Computed values

compound, space group, case, method, calculated band gap [eV], experiment
In2Ge3Sb2, Pm, -, r²SCAN+rVV10, 0.00, -
orthorhombic magnesium tantalum nitride Mg2TaN3, "Fddd, no. 70", -, r²SCANh, 2.18, -
orthorhombic Fe-Ga-Al compound Fe2Ga3Al5, "Pbcm, no. 57", -, r²SCAN, 0.00, -
Cr4SeS5, P1, -, HSE06, 1.29, -
tetragonal bismuth oxide Bi2O3, "P41212, no. 92", -, r²SCAN+rVV10, 2.29, Bi2O3 (α): band gap = 2.85 eV (indirect)
tetragonal scandium iridium boride Sc6Ir2B, "P42/mmc, no. 131", -, r²SCAN, 0.00, -
trigonal platinum zirconium selenide Pt2ZrSe4, "P-3m1, no. 164", spin-paired calculation, r²SCAN+rVV10, 0.00, -
NbCrCo2, Fm-3m, -, r²SCAN, 0.00, -